{"formula": "BaAg2SnS2Se2", "sg": "No. 5", "case": "+2% biaxial strain parallel to (001)", "xc": "DD-PBE0", "calculated band gap [eV]": 1.4}
{"formula": "TaW2N3", "sg": "No. 155", "xc": "PBEsol", "resistivity times mean free path, ρλ (in the basal plane) [10⁻¹⁶ Ω m²]": 7.347, "resistivity times mean free path, ρλ (along c) [10⁻¹⁶ Ω m²]": 6.765, "Poisson's ratio (Hill average)": 0.277, "longitudinal speed of sound in a polycrystal [km/s]": 6.446, "transverse speed of sound in a polycrystal [km/s]": 3.581, "elastic Debye temperature [K]": 546.9}
{"formula": "Ga4P2AsSb", "sg": "No. 121", "xc": "PBEsol", "remark": "without LO-TO splitting", "highest zone-center phonon [cm-1]": 333}
{"formula": "scandium thiophosphate", "sg": "No. 2", "xc": "MACE-MPA-0+D3(BJ) (machine-learned potential)", "formation energy [eV/atom]": -1.1}
{"formula": "CaTaIr2Al", "sg": "No. 119", "xc": "r²SCAN+D3(BJ)", "resistivity times mean free path, ρλ (along c) [10⁻¹⁶ Ω m²]": 12.62}
{"formula": "Au3Ni2In", "sg": "No. 187", "xc": "PET-OMat-S (machine-learned potential)", "remark": "without LO-TO splitting", "highest zone-center phonon [cm-1]": 234}
{"formula": "CaLuS2", "sg": "P4/mmm", "xc": "PBEsol", "elastic Debye temperature [K]": 378.6}
{"formula": "MgRuIrSn", "sg": "F-43m", "xc": "PBEsol", "elastic constant C44 [GPa]": 116.3, "Drude plasma energy (mean over directions) [eV]": 5.815, "resistivity times mean free path, ρλ (mean over directions) [10⁻¹⁶ Ω m²]": 11.87, "Poisson's ratio (Hill average)": 0.273, "longitudinal speed of sound in a polycrystal [km/s]": 5.229, "transverse speed of sound in a polycrystal [km/s]": 2.921}
{"formula": "SnPbGe2", "sg": "Pmc21", "case": "+1.6% biaxial strain in the (001) plane", "xc": "PBEsol", "lowest optical phonon at the zone centre (negative if imaginary) [cm⁻¹]": 25.40}
{"formula": "BaSrNiGa", "sg": "R3m", "case": "at 2 GPa", "xc": "PBEsol", "remark": "without LO-TO splitting", "highest zone-center phonon [cm-1]": 213}
{"formula": "KBa2O6I", "sg": "No. 225", "xc": "DD-RSH-CAM", "calculated smallest direct gap [eV]": 7.199}
{"formula": "cuprous oxide", "sg": "No. 224", "case": "under uniaxial strain of -3% in the [110] direction", "xc": "r2SCAN", "energy relative to the unstrained cell [meV/atom]": 0.757, "uniaxial stress, positive in tension [GPa]": -0.634}
{"formula": "Ta4WRe", "sg": "P4/mmm", "xc": "PET-OMat-S (machine-learned potential)", "elastic constant C44 [GPa]": 81.66, "Poisson's ratio (Hill average)": 0.337, "longitudinal speed of sound in a polycrystal [km/s]": 4.403, "transverse speed of sound in a polycrystal [km/s]": 2.185, "elastic Debye temperature [K]": 282.6}
{"formula": "TiNiCoAl", "sg": "No. 216", "case": "under 8 GPa", "xc": "r2SCAN", "lowest optical phonon at the zone centre (negative if imaginary) [cm⁻¹]": 177.1}
{"formula": "half-Heusler TiPdSn", "xc": "PBEsol on HSE06 bands+SOC", "electron mobility at 300 K (mean over directions) [cm²/(V s)]": 141.6, "hole mobility at 300 K (mean over directions) [cm²/(V s)]": 56.81}
{"formula": "FePt4", "sg": "No. 12", "xc": "rVV10+SOC", "magnetic moment [μB/atom]": 0.7}
{"formula": "RbCa2TaO5", "sg": "No. 71", "xc": "PBEsol", "electron effective mass [m_e]": 1.02}
{"formula": "A15 V3Ir", "sg": "No. 223", "case": "under uniaxial strain of +3% in the [001] direction", "xc": "SevenNet-0 (machine-learned potential)", "remark": "without LO-TO splitting", "highest zone-center phonon [cm-1]": 193}
{"formula": "Nb3Ru", "sg": "No. 225", "case": "under 5 GPa", "xc": "HSE06", "volume [Å³/atom]": 16}
{"formula": "Zr2Fe2Al", "sg": "No. 71", "case": "under uniaxial strain of +3% in the [100] direction", "xc": "HSE12", "calculated band gap [eV]": 0.0}
{"formula": "greenockite (cadmium sulfide)", "measured": "band gap = 2.4 eV (295 K)", "xc": "RS-DDH", "calculated smallest direct gap [eV]": 2.287}
{"formula": "Mo3Ir", "sg": "No. 223", "xc": "PBEsol", "remark": "without LO-TO splitting", "highest zone-center phonon [cm-1]": 287}
{"formula": "PbHg2ZnS4", "sg": "No. 25", "xc": "r2SCAN", "volume [Å³/atom]": 26}
{"formula": "Sc3ZrCu2", "sg": "No. 123", "case": "-1.2% biaxial strain parallel to (001)", "xc": "PET-OMat-S (machine-learned potential)", "remark": "without LO-TO splitting", "highest zone-center phonon [cm-1]": 210}
{"formula": "magnesium selenide", "sg": "No. 129", "xc": "MACE-MPA-0+D3(BJ) (machine-learned potential)", "remark": "doubtful: it relaxed to a cell whose proportions differ from the given one's by over 8%", "volume [Å³/atom]": 22}
{"formula": "Cs2CuAuO4", "sg": "No. 38", "xc": "PBEsol+U", "hole mass (harmonic mean over directions) [m_e]": 2.061}
{"formula": "ScInAl2N4", "sg": "No. 12", "case": "-1% biaxial strain parallel to (001)", "xc": "MACE-MPA-0 (machine-learned potential)", "energy relative to the unstrained cell [meV/atom]": 2.601, "mean in-plane stress, positive in tension [GPa]": -4.117}
{"formula": "indium phosphate", "sg": "No. 216", "measured": "InPO4 (orthorhombic, Cmcm): band gap = 4.5 eV", "xc": "B3LYP", "calculated band gap [eV]": 5.2}
{"formula": "GaAl2As2Sb", "sg": "No. 119", "case": "under 3 GPa", "xc": "RS-DDH", "calculated band gap [eV]": 1.6}
{"formula": "WPt3", "sg": "No. 221", "xc": "r2SCAN", "lowest optical phonon at the zone centre (negative if imaginary) [cm⁻¹]": 95.91}
{"formula": "FeB-type titanium monoboride", "xc": "PBEsol+DMFT", "largest lasting moment of a d shell in the paramagnet [μB]": 0.098, "largest instantaneous moment of a d shell [μB]": 1.576, "mass enhancement of the quasiparticles": 1.149}
{"formula": "Pd2CuZn", "sg": "No. 99", "xc": "r²SCAN+rVV10", "remark": "doubtful: it relaxed to a cell whose proportions differ from the given one's by over 8%", "density of states within about 0.2 eV of the Fermi level [states/eV per atom]": 0.340, "mean Fermi velocity [10⁵ m/s]": 6.726}